Computed values

Task: estimate the HSE06 with spin-orbit coupling result for Zn2SnSb2Te (P3m1).
Answer: band gap by HSE06 with spin-orbit coupling 0.00 eV and inversion energy by HSE06 (negative if inverted) -0.31 eV

Task: estimate the r2SCAN result for Ca₂Cu₂Te₃ (P3̄m1, no. 164).
Answer: computed least direct gap 1.57 eV

Q: What does r2SCAN give for GeIrO₄ (Cmmm, no. 65)?
A: The magnetic moment is 0.00 μB/atom.

Q: What does r2SCAN give for In₂HfTi₂Mo₄S₁₄ (P2₁, no. 4) (remark: the magnetic order is undecided)?
A: The magnetic moment is 0.00 μB/atom.